According to HSE06 hybrid DFT, Al6 Cu1 Ru1 in Cmmm has a density of electronic states g(E) within roughly 0.2 eV on either side of the Fermi level of 0.278 states/eV per atom.

According to r2SCAN meta-GGA, Ni1 Si1 Zn2 in I4/mmm has a density of electronic states g(E) within roughly 0.2 eV on either side of the Fermi level of 0.377 states/eV per atom and a Fermi-surface average of vF of 7.053 10⁵ m/s.

At the DFT (PBEsol) level, hexagonal FeGe in P6/mmm (-1.2% uniaxial strain parallel to [1-100]) shows a density of electronic states g(E) within roughly 0.2 eV on either side of the Fermi level of 0.766 states/eV per atom, an electron spin polarization in an energy window around EF of -56.63 %, a maximum site-projected spin moment of 1.442 μ_B, a total energy per atom referenced to zero strain of 1.365 meV/atom and a σ (uniaxial, tension positive) of -2.718 GPa. When unstrained FeGe (hexagonal, P6/mmm) is measured, the ordered moment is 1.67 μB (for Fe, 4.2 K).

According to optB88-vdW, Al1 Hf1 Si1 in Fdd2 has a density of electronic states g(E) within roughly 0.2 eV on either side of the Fermi level of 0.705 states/eV per atom.

At the PBEsol+SOC level, Cu2Al in P4/nmm shows a density of electronic states g(E) within roughly 0.2 eV on either side of the Fermi level of 0.374 states/eV per atom.

At the r2SCAN meta-GGA level, Cd2PtAg in Pmmm shows a density of electronic states g(E) within roughly 0.2 eV on either side of the Fermi level of 0.308 states/eV per atom, a Fermi-surface average of vF of 10.24 10⁵ m/s, a VRH shear modulus G of 31.24 GPa, a Hill-averaged Young's modulus of 85.86 GPa, a ν_VRH of 0.374 and a longitudinal sound speed in the polycrystalline material of 3.557 km s⁻¹.

According to rev-vdW-DF2, Co1 Fe5 in Cmmm has a density of electronic states g(E) within roughly 0.2 eV on either side of the Fermi level of 0.704 states/eV per atom, an electron spin polarization in an energy window around EF of 19.26 % and a maximum site-projected spin moment of 2.501 μ_B.

According to r2SCAN+SOC, W2AlC in P63/mmc has a density of electronic states g(E) within roughly 0.2 eV on either side of the Fermi level of 0.661 states/eV per atom.

According to rev-vdW-DF2, B2 W2 Zr1 in I4/mmm has a density of electronic states g(E) within roughly 0.2 eV on either side of the Fermi level of 0.305 states/eV per atom.

According to HSE06 hybrid DFT, MoPtNi2 in Pmm2 has a density of electronic states g(E) within roughly 0.2 eV on either side of the Fermi level of 0.445 states/eV per atom and a Fermi-surface average of vF of 5.561 10⁵ m/s.

According to SCAN, O5 V1 W1 in Amm2 has a density of electronic states g(E) within roughly 0.2 eV on either side of the Fermi level of 0.192 states/eV per atom, an electron spin polarization in an energy window around EF of 85.57 % and a maximum site-projected spin moment of 0.976 μ_B.

At the DFT (PBEsol) level, Sc3GeO in Pm-3m shows a density of electronic states g(E) within roughly 0.2 eV on either side of the Fermi level of 0.894 states/eV per atom, a VRH shear modulus G of 43.37 GPa, a Hill-averaged Young's modulus of 115.9 GPa, a C11 of 178.6 GPa, a C12 of 86.86 GPa and a C44 of 41.79 GPa.